At the r2SCAN level, a (101)-oriented BaZnTiSe$_4$ surface (space group #125) (9.6 Å thin film) shows an electron affinity of 3.65 eV.
According to HSE06, a (001)-oriented CaGeO$_3$ surface (space group #15) (10.7 Å thin film) has an electron affinity of 2.16 eV.
According to r2SCAN+rVV10, a (100)-oriented Al$_3$As$_2$Sb surface (space group #31) (12.4 Å thin film) has an electron affinity of 4.23 eV.
At the r2SCAN level, the (11-20) surface of Al2PAs (space group R-3m) (7.2 Å film) shows an electron affinity of 4.78 eV.
At the HSE06 level, a (010)-oriented Ag$_2$GeS$_2$Te surface (space group #44) (5.9 Å thin film) shows an electron affinity of 4.30 eV.
According to HSE06, a (110)-oriented InBN$_2$ surface (space group #122) (4.8 Å thin film) has an electron affinity of 3.70 eV.
At the LDA level, a (001)-oriented ordered PbSe$_{0.5}$Te$_{0.5}$ surface (space group #141) (9.4 Å thin film) shows an electron affinity of 4.42 eV.
According to TASK, a two-dimensional structure of SbP (space group #160) (1-layer slab) (remark: doubtful) has an electron affinity of 2.76 eV.
According to HSEsol, a two-dimensional structure of ordered W$_{0.2}$Mo$_{0.8}$Se$_2$ (space group #8) (1-layer slab) has an electron affinity of 3.82 eV.
At the HSE06 level, a (110) film of SrTiF6 (about 9 Å thick (on the ordered crystal's own axes), with Cl for the outermost F) shows an electron affinity of 4.65 eV.
At the PBEsol+D3(BJ) level, a (100)-oriented ordered In$_{0.2}$Al$_{0.8}$P$_{0.4}$As$_{0.6}$ surface (space group #44) (8.0 Å thin film) shows an electron affinity of 4.18 eV.
At the HSE06 level, a (110)-oriented NaCoF$_3$ surface (space group #63) (8.5 Å thin film) shows an electron affinity of 2.37 eV.
According to r2SCAN, a (100)-oriented RbLiZnO$_2$ surface (space group #119) (3.5 Å thin film) has an electron affinity of 1.73 eV.
At the PBEsol+D3(BJ) level, a (11-20)-oriented ordered Cd$_{0.5}$Hg$_{0.5}$S$_{0.25}$Te$_{0.75}$ surface (space group #160) (11.2 Å thin film) shows an electron affinity of 4.26 eV.
At the HSE12s level, a (010)-oriented anticotunnite Li$_2$O surface (9.3 Å thin film) shows an electron affinity of 0.96 eV.
According to HSE06, a (010)-oriented AuGaSe$_2$ surface (space group #33) (8.5 Å thin film) has an electron affinity of 3.38 eV.
According to sX-LDA, a (100)-oriented NaLiTe surface (space group #129) (6.7 Å thin film) has an electron affinity of 3.12 eV.
At the HSE06 level, a (10-10)-oriented Ba$_2$SrS$_3$ surface (space group #164) (3.8 Å thin film) shows an electron affinity of 1.78 eV.
At the HSE06 level, the (100) surface of Cs2PtHgBr6 (space group I4/mmm) (7.8 Å film) shows an electron affinity of 3.77 eV.
At the r2SCAN+rVV10 level, the (010) surface of GaAlS2Se (space group Cm) (11.2 Å film) shows an electron affinity of 3.98 eV.
According to LDA, a slab cut parallel to the (11-20) plane of Rb$_2$YScS$_4$ (ca. 8 Å thick) has an electron affinity of 2.65 eV.
At the HSE12 level, a (100)-oriented LiBaGaP$_2$ surface (space group #12) (5.4 Å thin film) shows an electron affinity of 2.35 eV.
According to rVV10, a two-dimensional structure of ordered Sn$_{0.8}$Ge$_{0.2}$S$_{0.2}$Se$_{1.8}$ (space group #8) (1-layer slab) (remark: doubtful) has an electron affinity of 5.65 eV.
According to r2SCAN, the (11-20) surface of LuCuZnAs2 (space group P3m1) (4.0 Å film) has an electron affinity of 3.28 eV.
According to HSEsol, tin replacing zirconium (Sn$_{\mathrm{Zr}}$) in a sheet of ordered Hf$_{0.6}$Zr$_{0.4}$Se$_2$ (site fraction 1/4) has an electron affinity of 5.49 eV.
At the r2SCAN level, a (11-20)-oriented AgCuF$_6$ surface (space group #148) (5.2 Å thin film) shows an electron affinity of 8.72 eV.
According to r2SCAN, a (001)-oriented RuSeTe surface (space group #198) (6.2 Å thin film) has an electron affinity of 4.29 eV.
According to LDA, a (100)-oriented BiGaO$_3$ surface (space group #62) (8.4 Å thin film) has an electron affinity of 3.62 eV.
According to HSE12s, a (110)-oriented Zn$_3$S$_2$Se surface (space group #36) (7.6 Å thin film) has an electron affinity of 3.17 eV.
At the BEEF-vdW level, a (11-20)-oriented BaMoF$_6$ surface (space group #166) (3.7 Å thin film) shows an electron affinity of 5.00 eV.
According to HSE06, the (100) surface of K2TiF5 (space group Immm) (4.0 Å film) has an electron affinity of 0.91 eV.
At the PBEsol+D3(BJ) level, a two-dimensional structure of InSbSe (space group #8) (1-layer slab) (remark: doubtful) shows an electron affinity of 3.75 eV.